Simulation summary

compound  symmetry  case  functional  remark  result
dissociation step *CCCCC → *CCCC + *C on the (211) facet of Ir  -  -  harmonic transition-state theory on r²SCAN+rVV10//rev-vdW-DF2  the same calculation in rev-vdW-DF2 missed its lab check on barriers  decadic logarithm of the forward rate coefficient in s⁻¹ at 200 °C -1.6; decadic logarithm of the forward rate coefficient in s⁻¹ at 300 °C 0.9; decadic logarithm of the forward rate coefficient in s⁻¹ at 400 °C 2.6; 300 °C reverse rate constant per site at unit coverages, log10(k/s⁻¹) -4.6
the gas-phase dissociation CoCp(OH2)⁻ (rearranged) → CoCp⁻ + H2O  -  -  ωB97M-V//ωB97X-D3(BJ)  not checked against measurements; a structure keeps a stray imaginary mode  0 K dissociation energy 1.51 eV
vacancy-compensated K-doped Pca2₁ ZrO2, K on 6.25% of cation sites and vacancies on 4.69% of O sites  -  stress-free, one Zr30K2O61 SQS, monodomain, 1 = long axis, 3 = polarization direction with fluorite as the nonpolar reference  r2SCAN  not checked against measurements; a more distorted form of the stress-free polar phase is lower  elastic stiffness C44 75 GPa; elastic stiffness C55 70 GPa; elastic stiffness C66 94 GPa
diamond-cubic germanium  -  O–B defect pair (O_i–B_Ge), at the measured lattice, charge -1, atom: B with 1 O at 1.37 Å and 3 Ge at 2.15 to 2.17 Å, part of the defect  r²SCAN ΔSCF  such values missed their lab check, which had only other elements; one k-point can split like atoms by about 0.3 eV  ΔE_B(B 1s) relative to B_Ge (q = -1) 0.61 eV; B 1s BE shift due to initial-state effects, relative to the B-on-Ge defect at q = -1 0.12 eV; B 1s XPS shift due to final-state effects (referenced to boron substituting for germanium in the -1 charge state) 0.49 eV
gaseous FeCpH⁺  -  quartet, rearranged, cation of: (cyclopentadienyl)hydridoiron  ωB97X-D3(BJ)  -  stockholder (Hirshfeld) charge on Fe 0.57 e; Hirshfeld spin density on Fe 2.92
MoOCl4 molecule adsorbed on an amorphous Si2N2O surface bearing 1.7 NH2, 3.4 OH and 3.4 NH per square nanometer  -  not dissociated, surface concentration 0.85E14 cm-2  HSE06-D3//r²SCAN+rVV10  not checked against measurements; the gap nearly closes, so it's sensitive to the cell and method; one small patch, and a learned potential made the glass; the surface is metastable, as it has a lower form  E_ads (negative for stable adsorption) -1.26 eV
bare (0001)-oriented ruthenium surface  -  C atom (bonded to 2 H, O and C) of intact adsorbed SiMe3(OEt), surface concentration Γ = 0.99 nm⁻²  RPBE ΔSCF on r²SCAN+rVV10 geometries  its lab check passed, but had no case like this; at best metastable, as a reacted form is lower  C 1s binding energy (referenced to the Fermi level, calibrated to one measured line) 286.22 eV
C15b AuBe5  -  r2SCAN-relaxed structure  r²SCAN with spin–orbit coupling + Boltzmann transport with a constant relaxation time  the same calculation in r2SCAN missed its lab check on Hall coefficients for a constant mean free path  weak-field ordinary Hall coefficient at 295 K -1.08 ×10⁻¹⁰ m³/C
gas-phase reaction SiHBr3 → SiHBr2 + Br  -  -  a collision-limit estimate on r²SCAN-D4//PBE0-D3(BJ)  not checked against measurements  upper-bound log10 k(p→∞) at 200 °C, with k in s⁻¹ -23.0; upper-bound log10 k(p→∞) at 300 °C, with k in s⁻¹ -15.9; upper-bound log10 k(p→∞) at 400 °C, with k in s⁻¹ -11.0
amorphous Al2O3 with 7.2 OH per nm²  -  reaction OH* + OctPO3H2 → C8H18O3P* + H2O (OctPO3H2 = octylphosphonic acid), 2.22 nm² cell  ωB97M-V//r²SCAN+rVV10  not checked against measurements; one patch of a glass that a learned potential made; other bonds change too; the path is probably at a poor site; the slab has a lower form  adsorbed-product state energy with respect to the isolated reactants -1.71 eV; reaction energy from the separated reactants to the separated products -1.27 eV; product desorption energy 0.44 eV
a-In-Zn-O (cation ratio In:Zn = 1:2)  -  O atom (bonded to 2 In and 2 Zn; 3.96 Å from the defect) at an O vacancy holding two H (charge 0; as two H on metals; the missing O was bonded to 4 In; nearest metals In at 2.3 Å, In at 2.6 Å, In at 2.6 Å, In at 2.8 Å and Zn at 3.0 Å)  HSE06 on r²SCAN geometries  such values missed their lab check; a learned potential made the glass  nuclear quadrupole coupling constant C_Q of ¹⁷O -2.49 MHz
bare r-TiO2(110) (r = rutile)  -  etch step *TiBr + HBr(g) → *TiBr-Br + H (on 1 O) (HBr splitting its H-Br bond; once the site has reacted with 1 HBr), 1.15 nm² surface cell  r²SCAN+rVV10  not checked against measurements; sensitive to the slab's thickness  reactant adsorption energy before reaction (negative means binding) -0.35 eV
the gas-phase dissociative ionization e⁻ + SeO2Br2 → SeO2Br + Br⁺ + 2 e⁻  -  -  ωB97M-V//ωB97X-D3(BJ)  not checked against measurements  thermodynamic threshold (T = 0 K) 13.08 eV
gas-phase dissociation ZrCl3(OMe) → ZrCl3 + OCH3  -  -  PBE0-D3(BJ)//ωB97X-D3(BJ)  not checked against measurements  ΔE_diss(0 K) 4.82 eV
Σ17 (334)[1-10] symmetric tilt boundary of a rock-salt MgO bicrystal  -  -  r2SCAN  from thin grains and few k-points, so it can be tenths of an eV off  E_HO − E_VBM(bulk) 0.52 eV; lowest unoccupied level relative to the bulk conduction band minimum -0.97 eV
amorphous In-Ga-Zn oxide (In:Ga:Zn = 1:1:2)  -  mean spectrum of 8 random O atoms, defect-free, quenched sample 4, 1 eV broadening, energy scale calibrated to ZnO's measured peak  r²SCAN with a full core hole  such values missed their lab check; a learned potential made the glass  O K-edge onset energy (σ = 0.25 Mb) 532.17 eV; O K-edge XAS centroid (528–548 eV) 538.66 eV; O K-edge absorption peak energy (single peak) 534.7 eV
gas-phase protolysis CoCp2 + HCOOH → Co(HCOO)Cp + CpH  -  -  ωB97M-V//ωB97X-D3(BJ)  this method missed its lab check on activation energies; part of the path wasn't followed, so the barrier may be higher  enthalpy of activation at 298 K relative to the separated reactants on the quartet path 51.3 kJ/mol
hydrogenated amorphous silicon, with 10% H (modelled as H12Si108)  -  reaction Si-H + H2O → Si-OH + H2 of one molecule with one Si-H bond, at one 1.5 Å bond picked for a low transition state, with the attacked Si bonded to H at 1.50, Si at 2.32, Si at 2.37 and Si at 2.38 Å, and the leaving H to 1 Si  r²SCAN+rVV10  a learned potential made the glass  computed zone-center band gap of the bare supercell before adding the molecule 1.17 eV; computed E_g(Γ) of the cell in the reactant complex 1.08 eV; computed Γ-point band gap of the cell at the transition state 0.55 eV; computed cell bandgap at the Γ point after the reaction 1.17 eV
W adatom at a close-packed Mo(110) step  -  -  PBEsol  the same calculation in r2SCAN+rVV10 missed its lab check on metal adatoms  adatom binding energy at the foot of the step, relative to the free atom (negative if bound) -8.030 eV
tantalum disilicide  P6222, #180  migration of the Si vacancy, diffusion of the material's own atoms  r2SCAN  -  relaxation volume in the lowest-energy state -1.1 Å³; saddle-point relaxation volume -0.4 Å³
substitutional F at the O site in a-InGaZnO with In:Ga:Zn = 1:2:1  -  site-averaged  r2SCAN  a learned potential made the glass; not checked against measurements; the sites that gave a value needn't be typical  O-vacancy filling reaction energy vs. ½F2 (q_empty = 0, q_filled = +1, E_F at CBM, favorable below zero) -4.72 eV; O-vacancy filling reaction energy vs. ½F2 (q_empty = +2, q_filled = +1, E_F at CBM, favorable below zero) -4.64 eV
AlEt3 adsorbed on β-Si3N4(0001) with 6.0 F and 6.0 NH per nm²  -  coverage 0.67 per nm², intact  r²SCAN+rVV10  at best metastable, as a reacted form is lower in r2SCAN+rVV10  shortest Al_ads–F_surf bond distance 2.12 Å; largest Δd(Al-C) on adsorption 0.012 Å
the aqueous cleavage of the Ge-N bond of Ge(OH)3-NHGeH3 (a cluster model of germanium oxynitride) by HCl  -  3 further explicit waters, etchant at 1 mol/L, its parts already together, associative path  ωB97M-V/C-PCM//B3LYP-D4  this method missed its lab check  free energy of activation ΔG_act (25 °C, max. rise from reactants or any prior minimum) 43.0 kJ/mol; base-10 logarithm of the per-bond Eyring rate in s⁻¹ at 25 °C and a pre-associated etchant concentration of 1 mol L⁻¹ 5.3
the gas-phase dissociation MoF5(NH2)⁻ → MoF5⁻ + NH2  -  -  ωB97M-V//ωB97X-D3(BJ)  not checked against measurements  0 K dissociation energy 2.39 eV